Computed values

compound; symmetry; theory; result
Cu2Cd3P10; R3m; r2SCAN; mean electron effective mass 0.29 electron masses
Ba2MnPuS5; Cmc2_1; r²SCAN+rVV10; "nearest neighbours (Mn–S) 2.31 Å; nearest neighbours (Pu–S) 2.61 Å; nearest neighbours (Ba–S) 3.07 Å"